According to PBEsol, hexagonal Y₂PTe (P6₃/mmc) has a lattice constant a of 4.052 Å and a lattice constant c of 14.04 Å.

At the PBEsol level, Lu substituting for Bi in Bi2Si3O9 (P63/m) (1 in 4) shows a lattice constant a of 6.690 Å, a lattice constant c of 9.757 Å, a mean distance from the doped site to its 3 nearest neighbours of 2.124 Å and a change in volume per atom of -1.672 %.